Simulation summary

- CCTO (CaCu₃O₁₂Ti₄): DFT-r2SCAN D_calc 5.06 g/cm3, formation energy ΔEcp relative to the most competing phases 11 meV/atom, cohesive energy 5.91 eV per atom
- As₃H₅O₁₀ (space group P-1): r2SCAN+rVV10 D_calc 3.63 g/cm3, formation energy ΔEcp relative to the most competing phases -21 meV/atom, cohesive energy 3.94 eV per atom
- MnNb₈ (space group C2/m): DFT-r2SCAN D_calc 8.40 g/cm3, formation energy ΔEcp relative to the most competing phases 39 meV/atom, cohesive energy 6.04 eV per atom, D(EF) 1.09 per eV per atom
- KO₄Tc (space group P2₁/c): r2SCAN+rVV10 D_calc 3.24 g/cm3, formation energy ΔEcp relative to the most competing phases 34 meV/atom, cohesive energy 4.99 eV per atom
- tavorite HLiO₅PV: r2SCAN+U+rVV10 D_calc 3.26 g/cm3, formation energy ΔEcp relative to the most competing phases -17 meV/atom
- C54-Si₂Ti: revTPSS D_calc 4.18 g/cm3, D(EF) 0.37 per eV per atom; vs observed: density = 4.13 g/cm³ (pycnometry)
- C₃NbTi₂ (space group Immm): DFT-r2SCAN D_calc 5.91 g/cm3, formation energy ΔEcp relative to the most competing phases -4 meV/atom, cohesive energy 7.34 eV per atom, D(EF) 0.27 per eV per atom
- PdSc₄Zn₃ (space group P4/mmm): revTPSS D_calc 5.57 g/cm3, D(EF) 0.80 per eV per atom
- Na₅O₆Re (space group C2/m): DFT-r2SCAN D_calc 4.65 g/cm3, formation energy ΔEcp relative to the most competing phases -115 meV/atom, cohesive energy 4.41 eV per atom
- Ba₃O₉Ti₄ (space group C2): r2SCAN+U D_calc 5.73 g/cm3, formation energy ΔEcp relative to the most competing phases 57 meV/atom
- Fe₃Ge₂Pb (space group Cmmm): DFT-r2SCAN D_calc 8.82 g/cm3, formation energy ΔEcp relative to the most competing phases 192 meV/atom, cohesive energy 3.95 eV per atom, D(EF) 0.33 per eV per atom
- NdSb3Te6 (space group R3m): r2SCAN+rVV10 D_calc 6.25 g/cm3, formation energy ΔEcp relative to the most competing phases 42 meV/atom
- LiNaS (space group P4/nmm): DFT-r2SCAN D_calc 1.97 g/cm3, formation energy ΔEcp relative to the most competing phases -10 meV/atom, cohesive energy 3.27 eV per atom
- LuO₉Sb₃ (space group P2₁/m): r2SCAN+rVV10 D_calc 7.31 g/cm3, formation energy ΔEcp relative to the most competing phases -10 meV/atom, cohesive energy 4.97 eV per atom
- HgCd2Te3 (space group Cc): r2SCAN+rVV10 D_calc 6.46 g/cm3, formation energy ΔEcp relative to the most competing phases 4 meV/atom, cohesive energy 2.21 eV per atom
- GeInTe₃ (space group R-3): r2SCAN+rVV10 D_calc 5.95 g/cm3, formation energy ΔEcp relative to the most competing phases -26 meV/atom, cohesive energy 3.11 eV per atom
- B₂FeW₂ (space group P4/mbm): DFT-r2SCAN D_calc 14.07 g/cm3, formation energy ΔEcp relative to the most competing phases -27 meV/atom, cohesive energy 6.97 eV per atom, D(EF) 0.35 per eV per atom
- CsCl-type MgPd (space group Pm-3m): DFT-r2SCAN D_calc 6.91 g/cm3, formation energy ΔEcp relative to the most competing phases -78 meV/atom, cohesive energy 3.62 eV per atom, D(EF) 0.40 per eV per atom
- NZnZr₂ (space group Cmcm): DFT-r2SCAN D_calc 6.97 g/cm3, formation energy ΔEcp relative to the most competing phases 27 meV/atom, cohesive energy 5.56 eV per atom, D(EF) 0.48 per eV per atom
- CaIn₂O₄ (space group Fd-3m): r2SCAN+rVV10 D_calc 5.59 g/cm3, formation energy ΔEcp relative to the most competing phases 34 meV/atom, cohesive energy 5.00 eV per atom
- O₂ZnZr₄ (space group Cmcm): DFT-r2SCAN D_calc 7.10 g/cm3, formation energy ΔEcp relative to the most competing phases 83 meV/atom, cohesive energy 5.97 eV per atom, D(EF) 0.40 per eV per atom
- CaRh (space group Pm-3m): DFT-r2SCAN D_calc 6.09 g/cm3, formation energy ΔEcp relative to the most competing phases 134 meV/atom, cohesive energy 4.03 eV per atom, D(EF) 0.53 per eV per atom
- B2 AlCo: DFT-r2SCAN D_calc 6.27 g/cm3, formation energy ΔEcp relative to the most competing phases -98 meV/atom, cohesive energy 4.70 eV per atom, D(EF) 0.18 per eV per atom; vs observed: density = 6.14 g/cm³ (B2, from lattice parameters)
- H₆Mg₂Sr (space group P4/mmm): r2SCAN+rVV10 D_calc 2.09 g/cm3, formation energy ΔEcp relative to the most competing phases 6 meV/atom, cohesive energy 2.60 eV per atom